- K2SrZn2S4(0 1 0) surface (#12), 4.0 Å thick layer: PBEsol+D3(BJ) ionization potential 4.18 eV
- Pd6SnTe2 (P-62m), (10-10) surface, 19.3 Å film: PBEsol surface energy 0.86 J/m²
- Sr3Cu2In4 (#12): PET-MAD-S 1.6 (machine-learned potential) energy of formation -0.39 eV per atom
- Ti2MnTe6, As substituting for Te (next to 2 Mn and 1 Ti) in a sheet, 1 in 18: PBEsol density of states within about 0.4 eV of the Fermi level 0.512 states/eV per atom, largest spin moment on one atom 2.687 μB